- SiO2(101) surface (α-cristobalite) bearing 4.9 OH/nm² as single silanols, reaction O-H* + SiMe3Cl → O-SiMe3* + HCl (first ligand exchange), 1.63 nm² supercell: rev-vdW-DF2//r2SCAN+rVV10 (remark: not checked against measurements) E_ads before reaction (negative = bound) -0.51 eV, E(separated products) − E(separated reactants) -0.20 eV, energy of the separated products relative to the separated reactants, at the best site found -0.27 eV, reaction energy ΔE, separated reactants → adsorbed products (before desorption) -0.48 eV, desorption energy of the volatile product 0.28 eV
- fluorine-passivated Si(100)-2×1 surface with one fluorine atom on each dimer atom, etch step (*Si)2CF2 + HF(g) → (*Si)CHF2 + *SiF (HF breaking the C-Si back bond; once the site has reacted with 1 F2; C in place of the reacting Si atom), cell area 1.18 nm²: HSE06-D3(BJ)//r2SCAN+rVV10 (remark: not checked against measurements) adsorption energy E_ads before reaction (negative = exothermic) -0.23 eV, reaction energy from separated reactants to product -1.11 eV
- clean (001) surface of germanium with 2×1 periodicity, reaction C2H4(g) → C2H4* (addition to dangling bonds; one C atom bonds to each site) at neighbouring atoms of two dimers in one row (bare Ge and bare Ge), 2.56 nm² supercell: HSE06-D3(BJ)//r2SCAN+rVV10 (remark: not checked against measurements) E_ads before reaction (negative = bound) -0.73 eV, reaction energy relative to the separated reactants -1.16 eV
- β-Si3N4(0001) with 6.0 NH2 and 6.0 NH per nm², reaction N-AlEt2* + NH3 → N-AlEt(NH2)* + C2H6 (co-reactant's ligand exchange; following N-H* + AlEt3 → N-AlEt2* + C2H6; the grafted Al is bonded to one N and two NH2 of the surface), 1.50 nm² cell: r2SCAN+rVV10 (remark: not checked against measurements) E_ads before reaction (negative = bound) -0.35 eV, E(separated products) − E(separated reactants) -1.02 eV, energy of the separated products relative to the separated reactants, at the best site found -1.25 eV, reaction energy ΔE, separated reactants → adsorbed products (before desorption) -1.26 eV, desorption energy of the volatile product 0.24 eV
- clean Si0.5Ge0.5(001)-(2×1) strained to Si (−2.0%), reaction SiH2Cl2(g) → SiHCl2* + H* (dissociative adsorption) at the two atoms of one dimer (bare Ge and bare Ge), 2.36 nm² supercell: rev-vdW-DF2//r2SCAN+rVV10 (remark: not checked against measurements; one random arrangement of the alloy) E_ads before reaction (negative = bound) -0.35 eV, reaction energy relative to the separated reactants -1.31 eV
- otherwise H-covered 4H-SiC(0001) with bilayer steps, reaction SiH2(g) + CH3* → CH2(SiH3)* (insertion in a surface bond) at a surface C atom at a step's edge, a neighbouring C bears H, 2.62 nm² cell: r2SCAN+rVV10 (remark: not checked against measurements; a structure isn't fully relaxed) E_ads before reaction (negative = bound) -0.78 eV, reaction energy relative to the separated reactants -2.45 eV
- clean m-HfO2(-111), etch step *HfF + HF(g) → *HfF-F + H (on 1 O) (HF splitting its H-F bond; once the site has reacted with 1 HF), 1.31 nm² supercell: r2SCAN+rVV10 (remark: not checked against measurements) E_ads before reaction (negative = bound) -1.29 eV, reaction energy from the separated reactants to the product -1.54 eV